the La₂AlO₄ (112) surface [I4/mmm] was studied in DFT (r2SCAN), where its specific surface energy equals 0.92 J/m2.

PbPtSe3 [R-3] was studied in Boltzmann equation in r²SCAN+rVV10, where its off-diagonal share of the lattice thermal conductivity at room temperature from r2SCAN Boltzmann transport equals 3.47 %, its max/min LTC anisotropy at room temperature (DFT-r2SCAN + BTE) equals 2.25, its worst-direction phonon thermal conductivity kph at room temperature (Boltzmann transport, r2SCAN) equals 1.21 W/m-K, its average relative linewidth ⟨Γ/ω⟩ at room temperature from the r2SCAN phonon Boltzmann equation equals 1.24 % and its average lattice thermal conductivity at room temperature from the Boltzmann transport equation with r2SCAN equals 2.21 W/m-K.